| Formula | System | Theory | Remark | ε$_{11}$^S (static, ⊥ c) | ε$_{33}$^S (static) |
|---|---|---|---|---|---|
| calcium- and zirconium-codoped wurtzite GaN, with 12.5% and 12.5% of cation sites occupied, respectively | fully relaxed, single Ga$_{36}$Ca$_6$Zr$_6$N$_{48}$ SQS | DFT-HSE06 | not checked against measurements | 10.73 | 12.96 |
| beryllium- and hafnium-codoped wurtzite GaN, with 25% and 25% of cation sites occupied, respectively | fully relaxed, single Ga$_{24}$Be$_{12}$Hf$_{12}$N$_{48}$ SQS | DFT-HSE06 | not checked against measurements | 12.06 | 18.13 |
| wurtzite Zn0.67Mg0.33O with Na on 4.17% of the cation sites and compensating vacancies on 2.08% of the O sites | stress-free, one quasi-random Zn30Mg16Na2O47 cell | DFT-HSE06 | not checked against measurements | 6.87 | 8.12 |
| wz-Al$_{0.75}$Sc$_{0.25}$N with Zr and compensating vacancies on 6.25% and 2.08% of the cation lattice sites, respectively | (0001) film, -3% biaxial strain, one Al$_{32}$Sc$_{12}$Zr$_3$N$_{48}$ SQS | DFT-PBEsol | not checked against measurements | 10.04 | 14.03 |
| zinc- and silicon-codoped wurtzite AlN, with 16.7% and 16.7% of cation sites occupied, respectively | (0001) film, +2% biaxial strain, one Al$_{32}$Zn$_8$Si$_8$N$_{48}$ SQS | DFT-r2SCAN | not checked against measurements | 9.10 | 10.05 |
| wurtzite Al0.75Sc0.25N with Hf on 6.25% of the cation sites and compensating vacancies on 2.08% of the cation sites | (0001) film at -3% biaxial strain, one quasi-random Al32Sc12Hf3N48 cell | DFT (LDA) | not checked against measurements | 9.69 | 13.66 |
| wurtzite Al$_{0.67}$Sc$_{0.33}$N doped with 8.33% Y on the cation sites | fully relaxed, single Al$_{28}$Sc$_{16}$Y$_4$N$_{48}$ SQS | DFT-r2SCAN | - | 10.13 | 13.94 |
| magnesium- and tantalum-codoped wurtzite GaN, with 4.17% and 2.08% of cation sites occupied, respectively | fully relaxed, single Ga$_{45}$Mg$_2$TaN$_{48}$ SQS | DFT-HSE06 | not checked against measurements | 9.45 | 10.64 |